DFT results

When the tetragonal PtTe (101) surface [P4₂/mmc] (13.6 Å film) is calculated with optB88-vdW (remark: doubtful: it includes the strain energy of another functional's geometry), the E_surf is 0.63 J/m².
We ran r²SCAN on tetragonal RhNiSi₂ [P4mm] and found that its unit-cell parameter a is 3.176 angstrom and its lattice constant c is 4.914 angstrom.